{"formula": "CAN-SiO2 (445 K, 3 bar)", "case": "10% SF6, bal. N2, swing to P_low = 0.02 bar", "xc": "The DFT code (rVV10)", "working capacity [mmol/g]": 0.211, "share released [%]": 19.4}